beta-titanium(III) bromide [P6₃/mcm], 600 K; r2SCAN+U+rVV10; upper cut-off frequency enclosing 50% of the integrated spectral thermal conductivity κ(ω) for 100 nm grains 65 1/cm; upper cut-off frequency enclosing 90% of the integrated spectral thermal conductivity κ(ω) for 100 nm grains 228 1/cm
CuPSe [Pnma], n-type conduction; r2SCAN+SOC (remark: The undoped crystal's own electrons and holes change the coefficient by 10 μV/K or more up to 10²¹ per cm³ at 300 K, up to 10²¹ at 600 K and up to 10²¹ at 900 K, and the second set's often at heavier doping and lower temperature too. Those values hang on the overlap, and on giving electrons and holes the same relaxation time. r2SCAN can close a real gap); thermoelectric power (TEP) at 900 K with doping of 1e+18 per cubic centimetre -19 uV/K; thermoelectric power (TEP) at 900 K with doping of 1e+19 per cubic centimetre -20 uV/K; thermoelectric power (TEP) at 900 K with doping of 1e+20 per cubic centimetre -24 uV/K; thermoelectric power (TEP) at 900 K with doping of 1e+21 per cubic centimetre -47 uV/K
Zr₅GeSb₃ [P6₃/mcm]; r²SCAN; temperature coefficient of resistivity at 300 K 0.36 % per K; ρ(77 K) 9.0 micro-ohm cm; 300 K resistivity of a 8 nm line along the most conductive of the three axes 60 micro-ohm cm; current-weighted electron mean free path at 300 K 4.9 nm; Drude scattering time τ at 300 K 11 fs; Wiedemann–Franz estimate of κ_e at T = 300 K 13 W m-1 K-1
ScY₃O₆ [Ia3̄], Sc 2p XPS peak, reference: scandium, in space group 194; r²SCAN; E_B measured from E_VBM 398.78 eV; XPS chemical shift 0.48 eV; initial-state shift -2.17 eV; final-state part of the XPS binding energy shift 2.65 eV
Dy₂OS₂ [P2₁/c], 600 K; r²SCAN; phonon thermal conductivity 2.0 W m-1 K-1; lattice contribution to thermal conductivity in the isotopically pure limit 2.0 W m-1 K-1; phonon thermal conductivity κ_ph in grains of size 100 nm 1.6 W m-1 K-1; phonon thermal diffusivity 0.94 mm²/s; volumetric heat capacity at constant volume 2.09 MJ/(m³ K); heat-capacity-weighted anharmonic phonon linewidth as a percentage of frequency 3.4
BaMoB₂O₆ [P1̄]; r2SCAN+U; square root of the a-axis mean-square displacement of Ba at 298 K 0.100 Å; b-axis RMS displacement of Ba at 298 K 0.104 Å; root mean square atomic displacement (Ba, ∥ c, 298 K) 0.099 Å; square root of the a-axis mean-square displacement of Mo at 298 K 0.063 Å; b-axis RMS displacement of Mo at 298 K 0.063 Å; root mean square atomic displacement (Mo, ∥ c, 298 K) 0.088 Å
Li₈GeO₆ [P6₃cm]; r²SCAN (remark: signs depend on the cell's orientation); piezoelectric coefficient d15 -0.7 pC/N; piezoelectric coefficient d31 -0.3 pC/N; piezoelectric coefficient d33 -1.0 pC/N
TaBi₃O₇ [C222₁]; r²SCAN; powder SHG coefficient 0.84 pm/V; largest second-harmonic generation d coefficient for all-parallel polarisations 1.15 pm/V; Miller's delta 0.007 pm/V